DFT results

We ran optB88-vdW//r2SCAN+rVV10 on (cyclopentadienyl)trimethoxohafnium adsorbed on a full inhibitor layer of (dimethylamino)trimethylsilane (bound by SiMe3(NMe2) + H* → SiC3H9* + C2H7N; 2.5 per nm²), less one molecule per cell, on a-HfO2 with a surface OH coverage of 6.7 per nm² (cell footprint 1.19 nm²) (remark: not checked against measurements; one patch of a glass that a learned potential made) and found that its molecular E_ads, negative for exothermic adsorption is -1.65 eV.